First-principles data

Task: estimate the PBE result for AgNb (space group Pm-3m, no. 221) (remark: doubtful: it includes the strain energy of another functional's geometry).
Answer: energy relative to the Pmma structure 261.4 meV/atom

Q: What does r2SCAN give for Zr₂LaKO₆ (space group Imm2, no. 44) (remark: doubtful: it includes the strain energy of another functional's geometry)?
A: The energy relative to the Pmma structure is 33.64 meV/atom.

Q: What does LDA give for CrMnTe2 (space group P-3m1) (remark: doubtful: it includes the strain energy of another functional's geometry)?
A: The energy relative to the Pmma structure is -10.01 meV/atom.

Task: estimate the AM05 result for 2H-SiC (space group P6₃mc, no. 186) (started as wurtzite) (remark: doubtful: it includes the strain energy of another functional's geometry).
Answer: energy relative to the Pmma structure -725.9 meV/atom

Q: What does PET-OMat-S (machine-learned potential) give for CuRh (space group P-6m2, no. 187)?
A: The energy relative to the Pmma structure is -24.45 meV/atom.